First-principles data

product-side complex in the gas-phase protolytic ligand exchange Pt(CH$_{3}$O)F$_{5}$ + CH$_{3}$OH → Pt(CH$_{3}$O)$_{2}$F$_{4}$ + HF, triplet state by ωB97X-D3(BJ) -> Hirshfeld charge of the first reactant fragment -0.35 e, summed atomic spin populations Σρ_spin of the reactant 1 fragment 1.12